DFT results

- Sr2CoSbO6 [I4/mmm, tetragonal]: r2SCAN+U atomic volume 12.4 Å^3/atom
- NaGaS3 [P21, monoclinic]: r²SCAN heat of formation -0.84 eV atom⁻¹